First-principles data

[PET-OMat-S (machine-learned potential)] Nb6Pt7 [R-3m]: average volume per atom = 17.0 A^3/atom
[rev-vdW-DF2] NbO3 [P21/m]: average volume per atom = 10.3 A^3/atom